Simulation summary

At the PBE level, Au3CuSn4 (P2/m) shows a volume per atom of 22.7 Å³ per atom. According to PBE, GeSb3Te7Y (P3m1) (remark: doubtful: it includes the strain energy of another functional's geometry) has a ΔHf of -0.38 eV/atom.